First-principles data

CaSSeSr [No. 160], neutral Sr vacancy, 28-atom simulation cell, with respect to the elemental phases / r2SCAN+D4 / formation energy E$_{f}$: 7.59 eV
Co$_{2}$Fe [No. 123], neutral Co vacancy (next to 4 Co and 4 Fe), supercell of 24 atoms, under cobalt-rich conditions / PET-OMat-S (machine-learned potential) / formation energy E$_{f}$: 1.25 eV
Al$_{3}$AsN$_{2}$ [No. 156], neutral Li interstitial defect, 36-atom simulation cell, with respect to the elemental phases / PBEsol / formation energy E$_{f}$: -0.15 eV
Ti5TaIr2 [P-4m2], neutral Ti-on-Ta antisite, 32-atom cell, from the pure elements / r2SCAN / formation energy E$_{f}$: -0.06 eV
AlAsGa$_{4}$Sb$_{4}$ [No. 8], neutral Ga vacancy (site 4 of 4), 30-atom simulation cell, with respect to the elemental phases / PBEsol / formation energy E$_{f}$: 2.07 eV
Au$_{2}$Ba$_{4}$O$_{8}$Sr [No. 139], neutral Sr-on-Ba antisite defect, 30-atom simulation cell, with respect to the elemental phases / PBEsol / formation energy E$_{f}$: -0.22 eV
Al$_{2}$Pd$_{5}$U [No. 69], neutral N interstitial defect, 32-atom simulation cell, with respect to the elemental phases / LDA (remark: doubtful: it includes the strain energy of another functional's geometry) / formation energy E$_{f}$: -0.49 eV
GaAlSe3, neutral Se vacancy (next to 2 Al and 1 Ga) in a sheet, 60-atom cell, from the pure elements / HSE06 (remark: doubtful: it includes the strain energy of another functional's geometry) / formation energy E$_{f}$: 2.60 eV
TaZn$_{7}$ [No. 225], neutral Ta-on-Zn antisite defect (next to 12 Zn), supercell of 32 atoms, under tantalum-rich conditions / HSE06 (remark: doubtful: it includes the strain energy of another functional's geometry) / formation energy E$_{f}$: -0.04 eV
Ba$_{3}$Gd$_{4}$O$_{9}$ [No. 146], neutral Gd vacancy (site 1 of 4), 32-atom simulation cell, with respect to the elemental phases / r2SCAN / formation energy E$_{f}$: 12.16 eV
AlC$_{2}$SbZr$_{4}$ [No. 187], neutral Zr-on-Sb antisite defect, 32-atom simulation cell, with respect to the elemental phases / PET-OMat-S (machine-learned potential) / formation energy E$_{f}$: 1.28 eV
HfRhScZn [No. 216], neutral Rh vacancy, 32-atom simulation cell, with respect to the elemental phases / PBEsol / formation energy E$_{f}$: 2.80 eV
GeTi$_{3}$ [No. 223], neutral Ti-on-Ge antisite defect, supercell of 32 atoms, under germanium-rich conditions / HSE06 (remark: doubtful: it includes the strain energy of another functional's geometry) / formation energy E$_{f}$: 2.32 eV
Ba$_{2}$Cu$_{2}$Mg [No. 127], neutral Cu vacancy, 40-atom simulation cell, with respect to the elemental phases / N12 (remark: doubtful: it includes the strain energy of another functional's geometry) / formation energy E$_{f}$: -0.15 eV
Mg$_{2}$S$_{4}$TeZn$_{3}$ [No. 8], neutral Mg vacancy (3-fold site), 30-atom simulation cell, with respect to the elemental phases / r2SCAN / formation energy E$_{f}$: 4.70 eV
CHfTeZr [No. 186], neutral H interstitial defect, 32-atom simulation cell, with respect to the elemental phases / r2SCAN / formation energy E$_{f}$: 0.91 eV